La3PTe2 [P-3m1]
functional: r2SCAN+rVV10
energy of formation: -1.88 eV per atom

La-Ni-Ga compound La2Ni2Ga [P4/mbm, No. 127]
functional: DFT (r2SCAN)
energy of formation: -0.41 eV per atom

K3InBr4 (potassium indium bromide) [I4/mmm, No. 139]
functional: r2SCAN+rVV10
energy of formation: -1.65 eV per atom

Ni-Rh-Au-Ga compound NiRh4AuGa2 [P4/mmm, No. 123]
functional: DFT (r2SCAN)
energy of formation: -0.30 eV per atom

CsNaNpBr5 (cesium sodium neptunium bromide) [C2/c, No. 15]
functional: r2SCAN+U
energy of formation: -1.93 eV per atom

BaSr2Cu [Pnna]
functional: DFT (r2SCAN)
energy of formation: 0.03 eV per atom

PbGaF5 (lead gallium fluoride) [I4/m, No. 87]
functional: DFT (r2SCAN)
energy of formation: -2.77 eV per atom

C11H14BrNO2 [P-1, No. 2]
functional: r2SCAN+rVV10
energy of formation: -0.22 eV per atom

Zr2Co3CuAl2 [P3m1]
functional: DFT (r2SCAN)
energy of formation: -0.37 eV per atom

BaPbOsO6 (barium lead osmium oxide) [P312, No. 149]
functional: DFT (r2SCAN)
energy of formation: -1.59 eV per atom

La2ZnGa2 [C2/m]
functional: DFT (r2SCAN)
energy of formation: -0.64 eV per atom

SrMg2Br6 (strontium magnesium bromide) [P-31m, No. 162]
functional: r2SCAN+rVV10
energy of formation: -1.92 eV per atom

Sr-Ca-Ag compound SrCaAg10 [Pmmm, No. 47]
functional: DFT (r2SCAN)
energy of formation: -0.17 eV per atom

LaIr2P2 [I4/mmm]
functional: DFT (r2SCAN)
energy of formation: -1.08 eV per atom

La-Mg-Zn compound La2MgZn16 [R3m, No. 160]
functional: DFT (r2SCAN)
energy of formation: -0.30 eV per atom

TlPrMo2O8 (thallium praseodymium molybdenum oxide) [P4/nnc, No. 126]
functional: DFT (r2SCAN)
energy of formation: -2.42 eV per atom